Q: What does HISS give for defect-free O site near the all-amorphous interface of HfO2 on InGaZnO4 (2.7 Å into the amorphous InGaZnO4 from interface 1, total charge +1, reaction: O-H → H on another O, sought towards the channel's middle) (remark: one path at one site in one model; may include a change elsewhere in the stack; not checked against measurements)?
A: The forward barrier is 0.71 eV, the reverse barrier is 0.38 eV and the reaction energy (final less initial state) is 0.33 eV.

Task: estimate the r²SCAN+rVV10 result for GeH2 adsorbed on the α-cristobalite SiO2 (101) surface (4.9 single silanols nm⁻²) (coverage 0.61 per nm², reacted: GeOH3 (with OH from the surface, on Si)) (remark: this method missed its lab check; other products may be lower).
Answer: reactive adsorption energy from the gas (negative if exothermic) -1.02 eV

Q: What does LC-ωPBE-D3(BJ)/SMD//B3LYP-D4 with no outer waters and a literature proton hydration energy give for the aqueous equilibrium [Ge(HPO4)(OH)3]⁻ + H2O ⇌ [Ge(HPO4)(OH)4]²⁻ + H⁺ (ligand, in any protonation state: phosphate) (remark: the same calculation in ωB97M-V/SMD missed its lab check; the method's mean absolute error on like measurements is 4.1 log units)?
A: The pKa at 25 °C is 10.3.

Task: estimate the transition-state theory on rev-vdW-DF2//r²SCAN+rVV10 result for the reaction MoOF4 → MoOF3* + F* at a full inhibitor layer of acetylacetone (enol) (bound by Hacac → C5H7O2* + ½ H2; 3.3 per nm²), less one molecule per cell, on pristine Mo(110) (surface cell area 1.54 nm², p = 10 Pa) (remark: not checked against measurements; an upper limit; its electronic state is in doubt; with estimated vibrations).
Answer: log10 of the reaction probability per collision (400 °C) 0.0

Q: What does transition-state theory on r²SCAN+rVV10 give for the reaction O-H* + MoO2Cl2 → O-MoO2Cl* + HCl at a full inhibitor layer of trimethoxy(propyl)silane (bound by Si(nPr)(OMe)3 + H* → SiC5H13O2* + CH4O; 2.0 per nm²), less one molecule per cell, on amorphous TiO2 with 4.1 OH per nm² (1.46 nm² cell, gas at 10 Pa) (remark: not checked against measurements; one patch of a glass that a learned potential made; with estimated vibrations)?
A: The Arrhenius activation energy of the reaction from the adsorbed state (400 °C) is 1.02 eV, the log10 of the prefactor of the reaction from the adsorbed state in s⁻¹ (400 °C) is 12.8, the log10 of the rate constant of the reaction from the adsorbed state in s⁻¹ (400 °C) is 5.2, the log10 of the reverse rate constant in s⁻¹ (400 °C) is 10.2, the Arrhenius activation energy of desorption of the gaseous product (400 °C) is 0.34 eV and the log10 of the prefactor of desorption of the gaseous product in s⁻¹ (400 °C) is 15.0.

Task: estimate the ωB97M-V/C-PCM//B3LYP-D4 with no outer waters result for the aqueous ligand substitution [MoOF(OH)2(H2O)2] + HF → [MoOF2(OH)(H2O)2] + H2O (remark: not checked against measurements, and ωB97M-V/SMD's mean absolute error on binding constants is 8.1 log units; a structure keeps a stray imaginary mode).
Answer: log10 of the equilibrium constant at 25 °C 4.9

Task: estimate the r²SCAN+rVV10 result for the etch step PF3(g) → F (on 2 Hf) + PF2 (on 1 Hf and 1 O) (PF3 breaking its P-F bond) on bare monoclinic HfO2(001) (1.06 nm² cell) (remark: the surface is metastable, as it has a lower form).
Answer: F-P distance at the transition state (a bond that the reaction breaks) 1.86 Å and lower bound on the transition state's imaginary frequency 71 cm-1

Q: What does DFT (r2SCAN) give for a Ga atom (bonded to 5 O; 3.04 Å from the defect) at an O vacancy holding one H (charge -1; as H on metal; the missing O was bonded to 3 Ga; nearest metals Ga at 1.3 Å, Ga at 2.0 Å, Ga at 2.4 Å, Ga at 3.0 Å and Ga at 3.5 Å) in amorphous GaZnO_x (Ga/Zn = 5/1) (remark: such values missed their lab check; a learned potential made the glass; metals trap two of the electrons, and in HSE06 such forms are almost never as stable as charge +1)?
A: The quadrupole coupling C_Q of ⁷¹Ga is -22.3 MHz and the field-gradient asymmetry η is 0.63.